DFT results

Ga5AlAs6 in R3, C substituting for As (site 4 of 4), 1 in 12 | MACE-MPA-0 (machine-learned potential) | substitutional energy: 2.49 eV
ThB2C in R-3m, rhombohedral, phosphorus at the boron position, 1 out of 12 | DFT (PBEsol) | substitutional energy: 0.88 eV
GaAlAsSb in Pmm2, Pb substituting for Ga, 1 in 8 | MACE-MPA-0 (machine-learned potential) | substitutional energy: 1.04 eV
SiGe in Imm2, orthorhombic, phosphorus at the germanium position (next to 3 Ge and 1 Si), (001) biaxial strain ε = -1% (a {10-10} plane of the underlying hexagonal structure), substituted fraction 1/16 | DFT (PBE) | substitutional energy: 0.14 eV